{"formula": "K3Si(NO3)F6", "sg": "#194", "xc": "DD-r2SCANH", "smallest vertical gap relative to the band gap Eg, both from DD-r2SCANH [eV]": 0.00}
{"formula": "RbIrS2", "sg": "#166", "xc": "DD-r2SCANH with spin-orbit coupling", "smallest vertical gap relative to the band gap Eg, both from DD-r2SCANH [eV]": 0.17}
{"formula": "AcSiSe3", "sg": "#14", "xc": "DD-r2SCANH with spin-orbit coupling", "smallest vertical gap relative to the band gap Eg, both from DD-r2SCANH [eV]": 0.20}